{"compound": "W on the Al site at the (101)[010] symmetric tilt grain boundary of θ-CuAl₂", "system": "solute coverage 1.08 atoms/nm²", "method": "r2SCAN meta-GGA", "remark": "not checked against measurements; a lower structure of the clean boundary exists", "segregation energy from the same sort of site in bulk CuAl₂ (negative if bound) at the most stable site [eV]": -0.19}
{"compound": "Hf-substituted perovskite SrTiO₃ (1 Hf on Ti sites per 4 formula units)", "system": "(001)-oriented film under +1% epitaxial strain, P1 symmetry, pseudocubic axes a ≤ b, monodomain at 0 K and fixed strain", "method": "r2SCAN+rVV10 with PBEsol's Born charges and ε∞", "remark": "this method missed its lab check; for one orientation of the dopants; the cell is polar, so this may be a frozen ferroelectric's response; omits the quantum motion that keeps real SrTiO3 non-polar", "lowest eigenvalue of ε(0)": 54.1, "intermediate principal component of the diagonalized static dielectric tensor": 60.2, "largest principal zero-frequency dielectric constant": 76.6}
{"compound": "gas-phase abstraction from Al(CH₃)₂Cl by CH₃ to form Al(CH₂)(CH₃)Cl and CH₄", "method": "ωB97M-V//ωB97X-D3(BJ)", "heat of reaction ΔH at 298 K [kJ mol⁻¹]": -24.9, "Gibbs free energy of the products relative to the reactants at 100 °C and 1 bar [kJ mol⁻¹]": -21.5, "Gibbs free energy of the products relative to the reactants at 200 °C and 1 bar [kJ mol⁻¹]": -20.9, "Gibbs free energy of the products relative to the reactants at 300 °C and 1 bar [kJ mol⁻¹]": -20.2, "Gibbs free energy of the products relative to the reactants at 400 °C and 1 bar [kJ mol⁻¹]": -19.5}
{"compound": "tantalum platinum telluride TaPtTe₅", "space_group": "Cmcm, #63", "system": "r2SCAN-optimized geometry with lattice parameters a < b < c", "method": "r2SCAN+SOC + Boltzmann transport with a constant relaxation time", "remark": "the same calculation in r2SCAN missed its lab check on Hall coefficients for a constant mean free path; without dispersion, so weakly bound layers or chains may lie too far apart; so anisotropic that a polycrystal's value can lie far from the mean", "ordinary Hall coefficient for B ∥ a and ωcτ ≪ 1 at 295 K (RH < 0 for electrons) [×10⁻¹⁰ m³/C]": -1.41, "ordinary Hall effect (OHE) coefficient in a weak b-axis magnetic field at 295 K (negative for electrons) [×10⁻¹⁰ m³/C]": 6.23, "ordinary Hall resistivity per unit field ρH/B at 295 K for weak B along c (negative for electron-like conduction) [×10⁻¹⁰ m³/C]": -11.5, "direction-averaged ordinary low-field Hall coefficient RH at 295 K (negative for electrons) [×10⁻¹⁰ m³/C]": -2.22}
{"compound": "methylated amorphous SiO₂ as a model for SiOCH, with 2.8 Si–CH₃ nm⁻² and 1.4 OH nm⁻²", "system": "reaction O-H* + MoCp2H2 → O-MoH(C5H5)2* + H2 (MoCp2H2 = bis(cyclopentadienyl)dihydridomolybdenum), lateral cell area: 1.45 nm²", "method": "r2SCAN+rVV10", "remark": "not checked against measurements; one patch of a glass that a learned potential made; the slab may have a lower form", "E(adsorbed products) − E(separated reactants) [eV]": -0.59, "overall energy change of reaction from isolated reactants to isolated products [eV]": -0.52, "byproduct desorption energy, E_des [eV]": 0.07}
{"compound": "a-InGaZnO₄ at a low density of 4.75 g/cm³", "system": "O atom (bonded to 1 In, 1 Ga and 1 Zn at 1.86 to 2.21 Å), defect-free, melt-quenched sample 8", "method": "r2SCAN meta-GGA", "remark": "such values missed their lab check; a learned potential made the glass", "oxygen-17 quadrupolar coupling C_Q [MHz]": 5.86, "quadrupolar asymmetry parameter ηQ": 0.79}
{"compound": "amorphous In-Ga-Zn-O (In:Ga:Zn = 5:1:3)", "system": "O atom (bonded to 3 In and 1 Zn; 2.56 Å from the defect) (the higher in shift of 2 such) at interstitial H (charge -1; as H on metal; nearest metals In at 1.9 Å, In at 1.9 Å, In at 2.5 Å, In at 2.8 Å and Zn at 3.3 Å)", "method": "r2SCAN meta-GGA", "remark": "not checked against measurements; a learned potential made the glass; usually not the lowest form at this charge; without the cell's charged background, about 0.2 eV higher per unit of positive charge; with the core hole its sign may differ", "O 1s BE shift (initial state only) vs. mean O BE of the defect-free film [eV]": -0.37, "initial-state chemical shift of the O 1s XPS binding energy from the same atom's defect-free value [eV]": -0.08}
{"compound": "Ru", "space_group": "P63/mmc", "system": "free-standing 0.8 nm diameter [0001] nanowire, 16 atoms per repeat", "method": "r2SCAN meta-GGA", "remark": "this method missed its lab check on elements' work functions; magnetic here, unlike the bulk, perhaps spuriously", "Φ [eV]": 4.37}
{"compound": "Ga–Sb pair (neutral atoms, isolated)", "system": "ΔE = E_pair − ΣE_atom, lowest electronic state identified", "method": "scalar-relativistic Hartree-Fock", "remark": "not checked against measurements", "two-body interaction energy at 0.3 Å separation [eV]": 9621.0, "two-body interaction energy at 0.35 Å separation [eV]": 6471.6, "two-body interaction energy at 0.4 Å separation [eV]": 4566.9, "two-body interaction energy at 0.45 Å separation [eV]": 3238.2, "two-body interaction energy at 0.5 Å separation [eV]": 2307.7, "two-body interaction energy at 0.6 Å separation [eV]": 1268.4}
{"compound": "amorphous In-Ga-Zn-O (In:Ga:Zn = 2:3:1)", "system": "Ga atom (bonded to 5 O; 3.79 Å from the defect) at an O vacancy (charge +2; the missing O was bonded to 1 In, 1 Ga and 1 Zn; nearest metals In at 2.8 Å, Zn at 2.9 Å, Ga at 3.1 Å, In at 3.3 Å and Ga at 3.5 Å)", "method": "LAK on r2SCAN geometries", "remark": "such values missed their lab check; a learned potential made the glass; includes a lasting rearrangement of the glass", "⁷¹Ga quadrupole coupling C_Q (eQV_zz/h) [MHz]": 5.5}
{"compound": "amorphous In-Zn oxide (In:Zn = 1:5)", "system": "O atom (bonded to 4 Zn; 3.77 Å from the defect) at interstitial H (charge +1; as a hydroxyl; nearest metals Zn at 2.3 Å, Zn at 2.4 Å, Zn at 2.4 Å, Zn at 2.5 Å and Zn at 2.9 Å)", "method": "r2SCAN meta-GGA", "remark": "not checked against measurements; a learned potential made the glass; includes a lasting rearrangement of the glass; without the cell's charged background, about 0.2 eV higher per unit of positive charge; with the core hole its sign may differ", "O 1s BE shift (initial state only) vs. mean O BE of the defect-free film [eV]": 0.24, "initial-state chemical shift of the O 1s XPS binding energy from the same atom's defect-free value [eV]": -0.03}
{"compound": "gas-phase negative ion formation via e⁻ + SbOBr → SbBr + O⁻", "method": "ωB97M-V//ωB97X-D3(BJ)", "remark": "not checked against measurements", "thermochemical reaction threshold ΔE(0 K) [eV]": 2.81}
{"compound": "tetragonal (P42/nmc) HfO2 with Zr on 50% of the cation sites, with the dopants filling adjacent cation planes in turn, normal to the polar phase's b axis", "system": "stress-free, Hf16Zr16O64 cell", "method": "DFT (PBEsol)", "shortest edge length of the pseudo-cubic unit cell [angstrom]": 5.057, "intermediate pseudocubic lattice parameter [angstrom]": 5.057, "longest cell edge in the pseudocubic setting [angstrom]": 5.173}
{"compound": "α-alumina", "space_group": "R3̄c, #167", "system": "Al-site Sb, charge state -2, off-center Sb, free-carrier scattering neglected, defect concentration 1×10²⁰ cm⁻³, directionally averaged", "method": "HSE06 (partly with r2SCAN force constants) + T-matrix and Boltzmann transport", "remark": "the same calculation in r2SCAN missed its lab check on dopants that give free carriers; may not be converged in the phonon mesh; the change in the bonds probably reaches beyond the atoms calculated", "κ_lat at 300 K with the defects modeled as pure mass disorder [W/mK]": 28.7}
{"compound": "Cl-covered GaAs(110) at a coverage of 1.5 Cl atoms/nm², starting from the clean surface", "system": "reaction HCl(g) → Cl(surface) + 1/2 H2(g), lateral cell area of 1.35 nm²", "method": "RPBE//r2SCAN+rVV10", "remark": "r2SCAN+rVV10 missed its lab check on metals", "coverage-averaged reaction energy, 0 → this coverage [eV]": -0.37}
{"compound": "initially bare Al(100), after adsorbing 18.9 F per nm²", "system": "reaction 1/2 F2(g) → F(surface), 1.27 nm² cell", "method": "RPBE//r2SCAN+rVV10", "remark": "r2SCAN+rVV10 missed its lab check; a rebuilt layer, which a real surface needn't reach", "coverage-averaged reaction energy, 0 → this coverage [eV]": -4.27, "mean reaction energy between 12.6 nm⁻² and this coverage [eV]": -4.38}
{"compound": "gaseous CCl2I", "system": "name: dichloroiodomethyl radical", "method": "binary-encounter-Bethe (BEB) theory on Hartree-Fock orbitals with an ωB97M-V threshold", "remark": "not checked against measurements", "σ_max (total electron-impact ionization) [Å²]": 12.7, "electron energy E_max at peak ionization cross section [eV]": 66}
{"compound": "dicobalt hexacarbonyl tert-butylacetylene adsorbed on AlN(0001), with NH2 on three in four of the top Al atoms and NH3 on the rest", "system": "non-dissociative adsorption, θ = 1.00 nm⁻²", "method": "rev-vdW-DF2//r2SCAN+rVV10", "remark": "not checked against measurements; the slab has an unscreened polarization field", "adsorption energy E_ads (negative = exothermic) [eV]": -0.84}
{"compound": "pristine iridium (111) substrate", "system": "surface Ir atom (bonded to H and 9 Ir, and to C of the adsorbate; 0.2 Å above the adsorbate-free surface's top heavy atom) beside reacted CH2 (split into CH (on Ir) and H (on Ir)), surface coverage 0.98 nm⁻²", "method": "r2SCAN ΔSCF on r2SCAN+rVV10 geometries", "remark": "other products may be lower", "Ir 4f7/2 core-level binding energy relative to EF (calibrated against one experimental peak) [eV]": 60.86, "Ir 4f7/2 BE shift from the substrate signal [eV]": 0.05, "Ir 4f7/2 initial-state shift vs. the substrate line [eV]": -0.19, "final-state contribution to the Ir 4f7/2 core-level shift relative to the substrate peak [eV]": 0.24}
{"compound": "Al substituting for Ga together with added H near the amorphous SiO₂/amorphous InGaZnO₄ interface (structural model 2)", "system": "in the amorphous InGaZnO₄, 4.1 Å away from interface 1", "method": "HSE06 hybrid DFT", "remark": "one site in one model; not checked against measurements", "binding energy Eb referenced to an isolated H atom, positive for a bound state, for the Fermi level at the valence band maximum of amorphous InGaZnO₄ [eV]": 5.39, "energy gain on capture of a free H atom (positive if bound), Fermi level at the centre of the a-InGaZnO₄ gap [eV]": 4.08, "energy released on binding a free H atom, with the Fermi level at the conduction-band minimum of amorphous InGaZnO₄ [eV]": 2.76}
{"compound": "transition state of the gas-phase reaction Hf(CH3)2Cp2 + Si(OH)2(OSiH3)2 → Hf(OSi(OH)(OSiH3)2)(CH3)Cp2 + CH4", "system": "singlet path; second reactant: a molecular model of a geminal silanol; surface modeled: silica", "method": "ωB97X-D3(BJ)", "imaginary frequency magnitude [cm-1]": 398, "d(Hf–H) of the additional bond between the reactants [angstrom]": 2.21, "Hf-H Mayer bond order (extra bond between the reactants)": 0.13, "Hirshfeld fragment charge (first reactant) [e]": 0.07}
{"compound": "the reaction Mo(HN(CH3)2)(N(CH3)2)(NH2)* → Mo(N(CH3)2)(NH2)* + HN(CH3)2* on Mo/N-terminated β-Mo2N(001)", "method": "rev-vdW-DF2", "remark": "this method missed its lab check; only an estimate, as no saddle converged", "forward barrier Ea,fwd, referenced to the adsorbed reactant [eV]": 0.77}
{"compound": "F⁻-mediated splitting of Si(OH)₃-OSiH₃ (SiO₂ model cluster) at its Si–O bond under aqueous conditions", "system": "associative pathway, 2 additional explicit waters, etchant concentration 1 mol/L", "method": "PBE0-D3(BJ)/SMD//B3LYP-D4", "remark": "this method missed its lab check; the change with temperature is unreliable", "common logarithm of the transition-state theory (TST) rate per bond per second in 1 molar etchant at 80 °C": 4.8}
{"compound": "amorphous In-Ga-Zn-O (In:Ga:Zn = 3:1:2)", "system": "H atom (neighbours Zn at 1.67 Å (which has 3 O), In at 1.87 Å (5 O); nearest O at 2.31 and 2.60 Å) at an O vacancy holding one H (charge -1; as H on metal; the missing O was bonded to 2 In and 2 Zn; nearest metals In at 1.3 Å, In at 1.7 Å, In at 2.8 Å, Zn at 3.8 Å and Ga at 3.8 Å)", "method": "LAK on r2SCAN geometries", "remark": "such values missed their lab check, which had only other elements; a learned potential made the glass; metals trap two of the electrons, and in HSE06 such forms are almost never as stable as charge +1", "quadrupolar coupling C_Q(²H) [MHz]": 0.077, "quadrupolar asymmetry parameter ηQ": 0.16}
{"compound": "Si3≡C• dangling bond near the Al₂O₃/4H-SiC(0001) interface", "system": "1.0 Å into the 4H-SiC from interface 2, the C face, (000-1), of 4H-SiC against Al2O3, total charge +1, reaction: among the atoms of C-H + H on an anion, a step that breaks C-H, O-Al and O-H and forms C-H, O-H and Al-O", "method": "HSE06 hybrid DFT", "remark": "one path at one site in one model; not checked against measurements", "energy of the initial state relative to the neutral dangling bond alone, H2 in the gas and a hole at the valence edge of 4H-SiC [eV]": -2.99, "energy of the final state relative to the neutral dangling bond alone, H2 in the gas and a hole at the valence edge of 4H-SiC [eV]": -2.48}
{"compound": "amorphous In-Ga-Zn-O (In:Ga:Zn = 2:1:3)", "system": "In atom (bonded to 6 O at 2.12 to 2.31 Å), defect-free, melt-quenched sample 2", "method": "HSE06 on r2SCAN geometries", "remark": "such values missed their lab check, which had only other elements; a learned potential made the glass; the sign means little, as η is near 1", "QCC C_Q for In-115 [MHz]": 162}
{"compound": "a free-standing (001) film of 2 cation layers cut from polar orthorhombic (Pca21) Hf0.5Zr0.5O2", "system": "polar axis c, Hf and Zr in alternate planes, with 2 H2O taken up on each face and 1 × (H⁺ taken off on the positive face and H⁺ added on the negative face) per 26 Å² cell", "method": "r2SCAN+rVV10", "remark": "not checked against measurements", "expansion (+) or contraction (−) of the 1–2 cation layer spacing relative to bulk (numbering starts at the face the polarization points toward) [%]": -0.7}
{"compound": "an adlayer of PF3 on Mo(110)", "system": "1.12 nm² cell", "method": "rev-vdW-DF2", "φ (coverage 6.2 nm⁻²) [eV]": 5.70, "Bader net charge per adsorbed species (mean) at 6.2/nm² [e]": -0.33}
{"compound": "SiCl₃I/TiSi(210) (Si termination, lattice parameters b < c < a)", "method": "detailed balance with unit sticking on rev-vdW-DF2", "remark": "this method missed its lab check on binding energies", "desorption rate constant at 200 °C, log10(k/s⁻¹)": 8.3, "desorption rate constant at 300 °C, log10(k/s⁻¹)": 9.7, "desorption rate constant at 400 °C, log10(k/s⁻¹)": 10.6}
{"compound": "an adlayer of atomic O on Si-terminated Mo5Si3(110)", "system": "1.01 nm² cell", "method": "harmonic free energies on r2SCAN+rVV10//rev-vdW-DF2", "remark": "not checked against measurements; rough, and ignores reactions; a lower bound, as no denser layer was counted", "thermodynamic equilibrium coverage (T = 200 °C, p = 10 Pa O₂) [per nm²]": 23.9, "thermodynamic equilibrium coverage (T = 300 °C, p = 10 Pa O₂) [per nm²]": 23.9, "thermodynamic equilibrium coverage (T = 400 °C, p = 10 Pa O₂) [per nm²]": 23.9}
{"compound": "He–Sn pair (neutral atoms, isolated)", "system": "ΔE = E_pair − ΣE_atom, lowest electronic state identified", "method": "scalar-relativistic r2SCAN", "remark": "not checked against measurements", "two-body interaction energy at 0.1 Å separation [eV]": 6729.6, "two-body interaction energy at 0.125 Å separation [eV]": 4645.3, "two-body interaction energy at 0.15 Å separation [eV]": 3383.5, "two-body interaction energy at 0.2 Å separation [eV]": 2013.9, "two-body interaction energy at 0.25 Å separation [eV]": 1306.0, "two-body interaction energy at 0.3 Å separation [eV]": 877.4}
{"compound": "OH/H-terminated Si(100)-(2×1) (one of each per dimer, all OH on the same side of the dimer row)", "system": "Cl atom (bonded to Si of the surface) of reacted ClF3 (split into Cl (on Si) and 3 × F (on Si)), surface coverage 0.85 nm⁻²", "method": "r2SCAN ΔSCF on r2SCAN+rVV10 geometries", "remark": "not checked against measurements; other products may be lower", "ΔBE(Cl 2p3/2) vs. gas-phase ClF₃ (reference Cl bonded to 3 F) [eV]": -8.57, "initial-state part of BE(Cl 2p3/2) − BE(2p3/2 of Cl bonded to 3 F in ClF₃ gas) [eV]": -6.43, "final-state relaxation contribution to the Cl 2p3/2 chemical shift from chlorine bonded to 3 fluorine atoms in the free ClF₃ molecule [eV]": -2.14}